First-principles data

| Formula | Case | Theory | Remark | Result |
|---|---|---|---|---|
| Ga-site-doped InGaZnO4 (R3m, W/(W + Ga) = 6.25 at.%, N_W = 7.7×10²⁰ cm⁻³) | Ga and Zn each in their own layers, supercell of neutral dopants, lattice constants from undoped r2SCAN, 3m dopant site, SOC not included | DFT (r2SCAN) | the same calculation in HSE06 missed its lab check; another form is close in energy, and other methods may prefer it | calculated Δ(E_C − E_V) of the pristine host with the same density n of jellium-compensated electrons -0.001 eV; optical band gap widening (undoped host, same electron concentration, jellium background) 1.007 eV; optical effective mass of the undoped host with the same number of electrons added in a jellium background 0.390 m_0; bare plasma frequency ω_p of the dopant-free host with equally many electrons in jellium 1.65 eV |
| BP (F-43m) with C on 3.12% of the P sites (1.3×10²¹ cm⁻³) | periodic array of neutral dopants, at the undoped r2SCAN lattice, no spin-orbit coupling | HSE06 on r2SCAN geometries | this method missed its lab check | calculated band-gap change ΔE_g for jellium hole doping of the pure host to the same carrier concentration -0.018 eV; optical mass of the pristine host at the same hole density with compensating jellium 0.411 m_0; unscreened plasma energy of the undoped host at the same hole concentration with a jellium background 2.12 eV |
| Se-site-doped ZnSe (F-43m) with 3.4×10²⁰ Br atoms per cm³ (1.56% of that sublattice) | periodically repeated neutral dopants, lattice constants fixed at the undoped r2SCAN values, no SOC | TASK on r2SCAN geometries | the same calculation in HSE06 missed its lab check | calculated Δ(E_C − E_V) of the pristine host with the same density n of jellium-compensated electrons -0.018 eV; optical band gap widening (undoped host, same electron concentration, jellium background) 0.831 eV; optical effective mass of the undoped host with the same number of electrons added in a jellium background 0.320 m_0; bare plasma frequency ω_p of the dopant-free host with equally many electrons in jellium 1.22 eV |
| Zn2SnO4 (P4122) with a 3.12% Ge fraction on the Zn sublattice (7.7×10²⁰ cm⁻³) | periodic supercell, dopant charge state q = 0, site next to 6 O, undoped r2SCAN cell parameters, site point group 2, SOC not included | LAK on r2SCAN geometries | the same calculation in HSE06 missed its lab check; another form is close in energy, and other methods may prefer it | calculated Δ(E_C − E_V) of the pristine host with the same density n of jellium-compensated electrons -0.008 eV; optical band gap widening (undoped host, same electron concentration, jellium background) 1.353 eV; optical effective mass of the undoped host with the same number of electrons added in a jellium background 0.465 m_0; bare plasma frequency ω_p of the dopant-free host with equally many electrons in jellium 2.14 eV |
| InAlP2:S (space group P-4m2) with S substituting 3.12% of P, [S_P] = 6.8×10²⁰ cm⁻³ | ordered alloy, neutral dopants in a periodic supercell, undoped r2SCAN lattice parameters, without SOC | HSE06 on r2SCAN geometries | this method missed its lab check | calculated Δ(E_C − E_V) of the pristine host with the same density n of jellium-compensated electrons -0.042 eV |
| heavily zinc-doped AlP (F-43m, 1.5×10²¹ dopant atoms/cm³ on 6.25% of the aluminum sites) | periodically repeated neutral dopants, lattice constants fixed at the undoped r2SCAN values, no SOC | LAK on r2SCAN geometries | the same calculation in HSE06 missed its lab check | calculated band-gap change ΔE_g for jellium hole doping of the pure host to the same carrier concentration 0.050 eV; optical mass of the pristine host at the same hole density with compensating jellium 0.698 m_0; unscreened plasma energy of the undoped host at the same hole concentration with a jellium background 1.73 eV |
| Cd-doped Ge (Fd-3m, 6.8×10²⁰ cm⁻³, 1.56 at.% substitutional Cd) | periodically doped with neutral impurities, r2SCAN cell parameters from before doping, excluding SOC, CB edge read at the L point | LAK on r2SCAN geometries | the same calculation in HSE06 missed its lab check | calculated band-gap change ΔE_g for jellium hole doping of the pure host to the same carrier concentration 0.007 eV; upward shift of the absorption onset energy (pristine host, same hole density, uniform neutralising background) 0.859 eV; optical mass of the pristine host at the same hole density with compensating jellium 0.329 m_0; unscreened plasma energy of the undoped host at the same hole concentration with a jellium background 2.39 eV |
| rutile GeO2 (P42/mnm) with Cl on 1.04% of the O sites (7.5×10²⁰ cm⁻³) | periodic array of neutral dopants, at the undoped r2SCAN lattice, no spin-orbit coupling | DFT (r2SCAN) | the same calculation in HSE06 missed its lab check | calculated Δ(E_C − E_V) of the pristine host with the same density n of jellium-compensated electrons 0.001 eV; optical band gap widening (undoped host, same electron concentration, jellium background) 1.050 eV; optical effective mass of the undoped host with the same number of electrons added in a jellium background 0.412 m_0; bare plasma frequency ω_p of the dopant-free host with equally many electrons in jellium 1.58 eV |
| heavily germanium-doped BP (F-43m, 1.3×10²¹ dopant atoms/cm³ on 3.12% of the boron sites) | periodically repeated neutral dopants, lattice constants fixed at the undoped r2SCAN values, no SOC | TASK on r2SCAN geometries | the same calculation in HSE06 missed its lab check | calculated Δ(E_C − E_V) of the pristine host with the same density n of jellium-compensated electrons -0.019 eV; optical effective mass of the undoped host with the same number of electrons added in a jellium background 0.386 m_0; bare plasma frequency ω_p of the dopant-free host with equally many electrons in jellium 2.19 eV |
| In-site-doped InSb (F-43m) with 4.5×10²⁰ Hg atoms per cm³ (3.12% of that sublattice) | periodic doping, neutral charge state, lattice vectors held at pristine r2SCAN+rVV10 values, SOC off | HSE06 on r2SCAN geometries | this method missed its lab check | calculated band-gap change ΔE_g for jellium hole doping of the pure host to the same carrier concentration -0.012 eV; upward shift of the absorption onset energy (pristine host, same hole density, uniform neutralising background) 0.392 eV; optical mass of the pristine host at the same hole density with compensating jellium 0.369 m_0; unscreened plasma energy of the undoped host at the same hole concentration with a jellium background 1.30 eV |
| 2H-MoS2 (P63/mmc) with a substitutional Sb_S density of 3.7×10²⁰ cm⁻³ (1% of the S sublattice) | layered bulk, periodic dopants (q = 0), undoped r2SCAN+rVV10 cell, w/o SOC | TASK on r2SCAN+rVV10 geometries | the same calculation in HSE06 missed its lab check; the band edge that is followed isn't the host's outermost in this method | calculated band-gap change ΔE_g for jellium hole doping of the pure host to the same carrier concentration 0.003 eV |
| Zn2SnO4 (P4122) with a 3.12% Al fraction on the Zn sublattice (7.7×10²⁰ cm⁻³) | neutral dopant in a periodic supercell, site coordinated by 6 O, undoped r2SCAN lattice parameters, without SOC | TASK on r2SCAN geometries | the same calculation in HSE06 missed its lab check | calculated Δ(E_C − E_V) of the pristine host with the same density n of jellium-compensated electrons -0.028 eV; optical band gap widening (undoped host, same electron concentration, jellium background) 0.858 eV; optical effective mass of the undoped host with the same number of electrons added in a jellium background 0.414 m_0; bare plasma frequency ω_p of the dopant-free host with equally many electrons in jellium 1.60 eV |